Within harmonic transition-state theory on RPBE//rev-vdW-DF2, the reaction Rh(acac)3* → Rh(CH3C(O)CC(CH3)O)(acac)2* + H* on Al/Rh-terminated RhAl(110) (acac: acetylacetonate) (remark: the barrier may be far too high, as the path may not begin at the reactant's lowest pose; the reactant is unbound in this method, so this means little) is found to have a decadic logarithm of the forward rate coefficient in s⁻¹ at 200 °C of 1.4, a decadic logarithm of the forward rate coefficient in s⁻¹ at 300 °C of 3.5 and a decadic logarithm of the forward rate coefficient in s⁻¹ at 400 °C of 5.0. Within harmonic transition-state theory on optB88-vdW//rev-vdW-DF2, dissociation of adsorbed cyclo[C(CH3)CH2CH2CH2CH2] into cyclo[C(CH3)CH2CH2CH2CH]* and H* on Rh(100) (remark: the same calculation in rev-vdW-DF2 missed its lab check on barriers) is found to have a decadic logarithm of the forward rate coefficient in s⁻¹ at 200 °C of 12.0, a decadic logarithm of the forward rate coefficient in s⁻¹ at 300 °C of 12.1, a decadic logarithm of the forward rate coefficient in s⁻¹ at 400 °C of 12.2 and a log₁₀(k_−1/s⁻¹), reverse step, per site with θ = 1 for each reacting adsorbate, T = 300 °C of 7.0. Within harmonic transition-state theory on RPBE//rev-vdW-DF2, the reaction CuI* + Al* → AlI* + Cu* on Al/Cu-terminated θ-CuAl2(101) is found to have a log10 of the forward rate constant in s⁻¹ at 200 °C, per site at unit coverages of 9.7, a log10 of the forward rate constant in s⁻¹ at 300 °C, per site at unit coverages of 10.2, a log10 of the forward rate constant in s⁻¹ at 400 °C, per site at unit coverages of 10.5 and a log₁₀(k_−1/s⁻¹), reverse step, per site with θ = 1 for each reacting adsorbate, T = 300 °C of 8.9. Within harmonic transition-state theory on r²SCAN+rVV10//rev-vdW-DF2, the reaction Si2H6* → SiH3SiH2* + H* on Si-terminated NbSi2(10-12) precovered with 13.7 Si per nm² (1.53 nm² cell) (remark: the same calculation in rev-vdW-DF2 missed its lab check on clean surfaces' barriers; the layer has a lower arrangement that the search missed) is found to have a decadic logarithm of the forward rate coefficient in s⁻¹ at 200 °C of 6.1, a decadic logarithm of the forward rate coefficient in s⁻¹ at 300 °C of 7.1, a decadic logarithm of the forward rate coefficient in s⁻¹ at 400 °C of 7.7, a log₁₀(k_−1/s⁻¹), reverse step, per site with θ = 1 for each reacting adsorbate, T = 300 °C of -1.9 and a log10 of the reaction probability per gas-surface collision at 300 °C of -4.6. Within harmonic transition-state theory on optB88-vdW//rev-vdW-DF2, Ni(tmeda)Cl2* + Al(C2H5)2* → Ni(tmeda)Cl* + Al(C2H5)2Cl* on the Al-terminated NiAl(100) surface (tmeda: tetramethylethylenediamine) (remark: the same calculation in rev-vdW-DF2 missed its lab check on barriers; further bonds break past the saddle) is found to have a log10 of the forward rate constant in s⁻¹ at 200 °C, per site at unit coverages of 9.0, a log10 of the forward rate constant in s⁻¹ at 300 °C, per site at unit coverages of 9.5, a log10 of the forward rate constant in s⁻¹ at 400 °C, per site at unit coverages of 9.9 and a log₁₀(k_−1/s⁻¹), reverse step, per site with θ = 1 for each reacting adsorbate, T = 300 °C of 9.1. Within harmonic transition-state theory on rev-vdW-DF2, the surface step ZrBr4* + AlH2* → AlH2Br* + ZrBr3* at the Al-terminated (110) facet of D0_23-type ZrAl3 (remark: this method missed its lab check on barriers) is found to have a log10 of the forward rate constant in s⁻¹ at 200 °C, per site at unit coverages of 7.8, a log10 of the forward rate constant in s⁻¹ at 300 °C, per site at unit coverages of 8.5, a log10 of the forward rate constant in s⁻¹ at 400 °C, per site at unit coverages of 9.1 and a log₁₀(k_−1/s⁻¹), reverse step, per site with θ = 1 for each reacting adsorbate, T = 300 °C of 10.6. the reaction Co(acac)2* → Co(CH3C(O)CHC(CH2)O)(acac)* + H* on Co/Si-terminated CoSi(100) precovered with 10.2 H per nm² (1.56 nm² cell, acac: acetylacetonate) was studied in harmonic transition-state theory on RPBE//rev-vdW-DF2 (remark: may be too fast, as any rise to the separated fragments isn't counted; the reactant is unbound in this method, so this means little), where its decadic logarithm of the forward rate coefficient in s⁻¹ at 200 °C equals -5.0, its decadic logarithm of the forward rate coefficient in s⁻¹ at 300 °C equals -2.1 and its decadic logarithm of the forward rate coefficient in s⁻¹ at 400 °C equals 0.0. the reaction Ta(NH3)Cp(CO)4* → TaCp(CO)4* + NH3* on N-terminated ε-TaN(10-11) was studied in harmonic transition-state theory on rev-vdW-DF2 (remark: this method missed its lab check on barriers), where its decadic logarithm of the forward rate coefficient in s⁻¹ at 200 °C equals 5.9, its decadic logarithm of the forward rate coefficient in s⁻¹ at 300 °C equals 7.3, its decadic logarithm of the forward rate coefficient in s⁻¹ at 400 °C equals 8.2 and its log₁₀(k_−1/s⁻¹), reverse step, per site with θ = 1 for each reacting adsorbate, T = 300 °C equals -2.8. Within harmonic transition-state theory on RPBE//rev-vdW-DF2, the reaction MoOI3* → MoI3* + O* on Si-terminated Mo5Si3(110) is found to have a decadic logarithm of the forward rate coefficient in s⁻¹ at 200 °C of 10.7, a decadic logarithm of the forward rate coefficient in s⁻¹ at 300 °C of 11.1, a decadic logarithm of the forward rate coefficient in s⁻¹ at 400 °C of 11.3 and a log₁₀(k_−1/s⁻¹), reverse step, per site with θ = 1 for each reacting adsorbate, T = 300 °C of 0.0. Within harmonic transition-state theory on rev-vdW-DF2, the reaction cyclo[CH(O)CHCHCHCHCH]* → C6H6* + O* on W(110) (remark: this method missed its lab check on barriers) is found to have a decadic logarithm of the forward rate coefficient in s⁻¹ at 200 °C of 11.4, a decadic logarithm of the forward rate coefficient in s⁻¹ at 300 °C of 11.8, a decadic logarithm of the forward rate coefficient in s⁻¹ at 400 °C of 12.0 and a log₁₀(k_−1/s⁻¹), reverse step, per site with θ = 1 for each reacting adsorbate, T = 300 °C of -5.4. Within harmonic transition-state theory on optB88-vdW//rev-vdW-DF2, the splitting of surface-bound SiHBr3 into surface-bound SiBr3 and one hydrogen adatom on the molybdenum/silicon-terminated (110) face of tetragonal MoSi2 (remark: the same calculation in rev-vdW-DF2 missed its lab check on barriers; it probably has a faster way to split; the saddle is mainly another motion than the bond's breaking) is found to have a decadic logarithm of the forward rate coefficient in s⁻¹ at 200 °C of 8.9, a decadic logarithm of the forward rate coefficient in s⁻¹ at 300 °C of 9.5, a decadic logarithm of the forward rate coefficient in s⁻¹ at 400 °C of 9.9, a log₁₀(k_−1/s⁻¹), reverse step, per site with θ = 1 for each reacting adsorbate, T = 300 °C of 8.7 and a log10 of the reaction probability per gas-surface collision at 300 °C of 0.0. Within harmonic transition-state theory on optB88-vdW//rev-vdW-DF2, Cl transfer to the surface (SiH3Cl* → SiH3* + Cl*) on the Si-terminated NiSi2(111) slab with a preadsorbed Ni layer of 15.6 atoms nm⁻² (surface cell area 1.15 nm²) (remark: the same calculation in rev-vdW-DF2 missed its lab check on clean surfaces' barriers) is found to have a decadic logarithm of the forward rate coefficient in s⁻¹ at 200 °C of 9.0, a decadic logarithm of the forward rate coefficient in s⁻¹ at 300 °C of 9.6, a decadic logarithm of the forward rate coefficient in s⁻¹ at 400 °C of 10.1, a log₁₀(k_−1/s⁻¹), reverse step, per site with θ = 1 for each reacting adsorbate, T = 300 °C of 9.0 and a log10 of the reaction probability per gas-surface collision at 300 °C of 0.0. the elementary step SiCl4* → SiCl3* + Cl* on the Cl-precovered (7.4 per nm²) Si-terminated Mo3Si(110) surface (surface cell area 1.35 nm²) was studied in harmonic transition-state theory on r²SCAN+rVV10//rev-vdW-DF2 (remark: the same calculation in rev-vdW-DF2 missed its lab check on clean surfaces' barriers; the layer rearranges into a higher form than its reference, and a lower one may exist; may be too fast, as any rise to the separated fragments isn't counted), where its decadic logarithm of the forward rate coefficient in s⁻¹ at 200 °C equals -8.5, its decadic logarithm of the forward rate coefficient in s⁻¹ at 300 °C equals -5.0, its decadic logarithm of the forward rate coefficient in s⁻¹ at 400 °C equals -2.5 and its log10(reaction probability per collision from the gas) at 300 °C, site blocking by the layer ignored equals -17.9. the reaction Al(CH3)2Cl* → Al(CH3)2* + Cl* on Al/Sc-terminated Al3Sc(111) precovered with 2.5 (MeCp) per nm² (surface cell area 2.03 nm²) was studied in harmonic transition-state theory on r²SCAN+rVV10//rev-vdW-DF2 (remark: the same calculation in rev-vdW-DF2 missed its lab check on clean surfaces' barriers; the surface itself rearranges; the layer rearranges into a higher form than its reference, and a lower one may exist; may include a further rebuilding of the surface; may be too fast, as any rise to the separated fragments isn't counted), where its decadic logarithm of the forward rate coefficient in s⁻¹ at 200 °C equals 9.0, its decadic logarithm of the forward rate coefficient in s⁻¹ at 300 °C equals 9.5, its decadic logarithm of the forward rate coefficient in s⁻¹ at 400 °C equals 9.9 and its log10(reaction probability per collision from the gas) at 300 °C, site blocking by the layer ignored equals -0.6. the reaction Ir(C2H4)2(acac)* → Ir(C2H4)2* + acac* on Ir(111) precovered with 5.0 C2H5 per nm² (1.61 nm² cell, acac: acetylacetonate) was studied in harmonic transition-state theory on optB88-vdW//rev-vdW-DF2 (remark: the same calculation in rev-vdW-DF2 missed its lab check on clean surfaces' barriers; the barrier may be too high, as the path starts above the reactants' lowest state; DFT didn't follow the whole path; may be too fast, as any rise to the separated fragments isn't counted), where its decadic logarithm of the forward rate coefficient in s⁻¹ at 200 °C equals -20.3, its decadic logarithm of the forward rate coefficient in s⁻¹ at 300 °C equals -14.8, its decadic logarithm of the forward rate coefficient in s⁻¹ at 400 °C equals -10.9 and its log10(reaction probability per collision from the gas) at 300 °C, site blocking by the layer ignored equals -24.2. the reaction MoH2(EtCp)2* → MoH(EtCp)2* + H* on Mo(110) precovered with 9.1 CO per nm² (surface cell area 1.75 nm²) was studied in harmonic transition-state theory on rev-vdW-DF2 (remark: this method missed its lab check on clean surfaces' barriers; an adsorbate's ring lies on the surface, and has nearly left its metal; an adsorbed state may be short-lived; may be too fast, as any rise to the separated fragments isn't counted), where its decadic logarithm of the forward rate coefficient in s⁻¹ at 200 °C equals 9.9, its decadic logarithm of the forward rate coefficient in s⁻¹ at 300 °C equals 10.5 and its decadic logarithm of the forward rate coefficient in s⁻¹ at 400 °C equals 11.0. Within harmonic transition-state theory on r²SCAN+rVV10//rev-vdW-DF2, Si2Cl6* dissociation to SiCl2SiCl3* and Cl* on NiSi(010) with mixed Ni/Si termination (indexed with b < a < c) (remark: the same calculation in rev-vdW-DF2 missed its lab check on barriers; DFT didn't follow the whole path) is found to have a decadic logarithm of the forward rate coefficient in s⁻¹ at 200 °C of 9.7, a decadic logarithm of the forward rate coefficient in s⁻¹ at 300 °C of 10.2, a decadic logarithm of the forward rate coefficient in s⁻¹ at 400 °C of 10.5, a log₁₀(k_−1/s⁻¹), reverse step, per site with θ = 1 for each reacting adsorbate, T = 300 °C of -4.6 and a log10 of the reaction probability per gas-surface collision at 300 °C of -1.7. Within harmonic transition-state theory on r²SCAN+rVV10//rev-vdW-DF2, the reaction TiCpCl3* → TiCpCl2* + Cl* on Al-terminated γ-TiAl(110) precovered with 5.8 C2H5 per nm² (surface cell area 1.37 nm²) (remark: the same calculation in rev-vdW-DF2 missed its lab check on clean surfaces' barriers; the surface itself rearranges; the energy of spin polarization is rev-vdW-DF2's; the layer rearranges into a higher form than its reference, and a lower one may exist; may include a further rebuilding of the surface; a lower path, on which other bonds change too, may exist; the slab's lower magnetic state isn't used; may be too fast, as any rise to the separated fragments isn't counted) is found to have a decadic logarithm of the forward rate coefficient in s⁻¹ at 200 °C of -6.4, a decadic logarithm of the forward rate coefficient in s⁻¹ at 300 °C of -3.0, a decadic logarithm of the forward rate coefficient in s⁻¹ at 400 °C of -0.6 and a log10(reaction probability per collision from the gas) at 300 °C, site blocking by the layer ignored of -15.2. Within harmonic transition-state theory on optB88-vdW//rev-vdW-DF2, the reaction Ru(dmbd)(CO)3* → Ru(dmbd)(CO)2* + CO* on Ru(0001) precovered with 7.5 NH per nm² (1.59 nm² cell, dmbd: 2,3-dimethylbutadiene) (remark: the same calculation in rev-vdW-DF2 missed its lab check on clean surfaces' barriers; a ligand is bound by another atom than usual; the layer has a lower arrangement that the search missed; may be too fast, as any rise to the separated fragments isn't counted) is found to have a decadic logarithm of the forward rate coefficient in s⁻¹ at 200 °C of 12.3, a decadic logarithm of the forward rate coefficient in s⁻¹ at 300 °C of 12.6 and a decadic logarithm of the forward rate coefficient in s⁻¹ at 400 °C of 12.8. the reaction Ru(tmm)(CO)3* → Ru(CH2C(CH)CH2)(CO)3* + H* on Al-terminated RuAl(100) precovered with 14.9 Al per nm² (1.61 nm² cell, tmm: trimethylenemethane) was studied in harmonic transition-state theory on r²SCAN+rVV10//rev-vdW-DF2 (remark: the same calculation in rev-vdW-DF2 missed its lab check on clean surfaces' barriers; the surface itself rearranges; an adsorbed state may be short-lived; the layer is metastable; a lower path, on which other bonds change too, may exist; may be too fast, as any rise to the separated fragments isn't counted), where its decadic logarithm of the forward rate coefficient in s⁻¹ at 200 °C equals -10.0, its decadic logarithm of the forward rate coefficient in s⁻¹ at 300 °C equals -5.4 and its decadic logarithm of the forward rate coefficient in s⁻¹ at 400 °C equals -2.1. Within harmonic transition-state theory on optB88-vdW//rev-vdW-DF2, the reaction SiH3SiH2SiH2* → SiH3SiH2* + SiH2* on Si/Ti-terminated Ti5Si3(0001) (remark: the same calculation in rev-vdW-DF2 missed its lab check on barriers; the program warned about an electronic state; an adsorbate has partly split; only an estimate, as no saddle converged) is found to have a decadic logarithm of the forward rate coefficient in s⁻¹ at 200 °C of 3.9, a decadic logarithm of the forward rate coefficient in s⁻¹ at 300 °C of 5.5 and a decadic logarithm of the forward rate coefficient in s⁻¹ at 400 °C of 6.6. CH3N(CH3)CH2C(CH3)O(ads) → CH3CCH2N(CH3)CH3(ads) + O(ads) on Al-terminated Ni2Al3(10-11) was studied in harmonic transition-state theory on optB88-vdW//rev-vdW-DF2 (remark: the same calculation in rev-vdW-DF2 missed its lab check on barriers; the barrier may be far too high, as the path may not begin at the reactant's lowest pose), where its decadic logarithm of the forward rate coefficient in s⁻¹ at 200 °C equals 4.1, its decadic logarithm of the forward rate coefficient in s⁻¹ at 300 °C equals 5.8, its decadic logarithm of the forward rate coefficient in s⁻¹ at 400 °C equals 6.9, its log₁₀(k_−1/s⁻¹), reverse step, per site with θ = 1 for each reacting adsorbate, T = 300 °C equals -7.5 and its log10 of the reaction probability per gas-surface collision at 300 °C equals 0.0. Within harmonic transition-state theory on r²SCAN+rVV10//rev-vdW-DF2, cleavage of TaF5* into TaF4* + F* on a TaSi2(10-12) slab terminated by Si and pre-covered by 6.5 CH3 per nm² (surface cell area 1.53 nm²) (remark: the same calculation in rev-vdW-DF2 missed its lab check on clean surfaces' barriers; the surface itself rearranges; the layer rearranges into a higher form than its reference, and a lower one may exist; getting through the layer probably has a higher barrier; may be too fast, as any rise to the separated fragments isn't counted) is found to have a decadic logarithm of the forward rate coefficient in s⁻¹ at 200 °C of 5.1, a decadic logarithm of the forward rate coefficient in s⁻¹ at 300 °C of 6.2, a decadic logarithm of the forward rate coefficient in s⁻¹ at 400 °C of 7.0 and a log10(reaction probability per collision from the gas) at 300 °C, site blocking by the layer ignored of -4.7. the reaction AlH3(N(CH3)3)* → AlH2(N(CH3)3)* + H* on Al/Ir-terminated IrAl(110) precovered with 15.6 Ir per nm² (surface cell area 1.02 nm²) was studied in harmonic transition-state theory on optB88-vdW//rev-vdW-DF2 (remark: the same calculation in rev-vdW-DF2 missed its lab check on clean surfaces' barriers; a bond is so stretched that an adsorbate may be little more than its pieces; an adsorbed state may be short-lived; it may split as it lands; may be too fast, as any rise to the separated fragments isn't counted), where its decadic logarithm of the forward rate coefficient in s⁻¹ at 200 °C equals 12.3, its decadic logarithm of the forward rate coefficient in s⁻¹ at 300 °C equals 12.4 and its decadic logarithm of the forward rate coefficient in s⁻¹ at 400 °C equals 12.5.